We ran PBEsol on r²SCAN geometries on Sn substituted at the Zr position in non-crystalline Zr41Si11N48 (mean over sites) (remark: not checked against measurements; a learned potential made the glass; some hops end in hardly any well; sites were chosen for an easy hop of the host's atom) and found that its barrier to hop into a neighbouring Zr vacancy is 0.96 eV.
When Si substituted at the Zr position in non-crystalline ZrB2 (mean over sites) is calculated with r2SCAN (remark: not checked against measurements; a learned potential made the glass; some hops end in hardly any well; sites were chosen for an easy hop of the host's atom), the barrier to hop into a neighbouring Zr vacancy is 0.57 eV.
When Zn substituted at the Zr position in non-crystalline Zr41Si11N48 (mean over sites) is calculated with PBEsol on r²SCAN geometries (remark: not checked against measurements; a learned potential made the glass; other atoms move most in some hops; some hops don't start from their lowest state; only 2 sites gave a value; sites were chosen for an easy hop of the host's atom), the barrier to hop into a neighbouring Zr vacancy is 0.45 eV.